## single copper adatom on Mo(110) whose surface layer is a quarter Ta
r2SCAN+rVV10 results
remark: the added element's arrangement is assumed
shortest distance to an Mo atom at the transition state of the lowest-barrier hop: 2.45 angstrom
Δz from the clean surface's topmost atom, at the saddle point of the hop with the lowest activation energy: 2.02 angstrom
Bader charge at the transition state for the most favourable hop: -0.27 e
size of the adatom's Hirshfeld spin moment at the activated state of the easiest hop: 0.00 μ_B